First-principles data

Q: What does DFT-LDA give for Mn3PO7 (space group R3m)?
A: The electronic DOS in a window of about ±0.4 eV centered on the Fermi energy is 0.325 states/eV per atom, the spin polarization near the Fermi level is 95.05 % and the largest single-site spin moment (m_max) is 3.846 μB.

Task: estimate the DFT (PBEsol) result for Zn2Ga3AlO8 (space group R-3m).
Answer: ΔE_f -2.09 eV/atom

Q: What does Stillinger-Weber (force field) give for ordered HgS0.875Se0.125 (space group P3m1) (remark: without LO-TO splitting)?
A: The highest-frequency Γ mode without LO–TO splitting is 347 cm^-1.

In the lab, TiMgO3 (geikielite, R-3) at ambient pressure shows a band gap of 3.7 eV.
Q: What does TASK give for geikielite (TiMgO3) (P = 2.5 GPa)?
A: The theoretical energy band gap is 4.51 eV.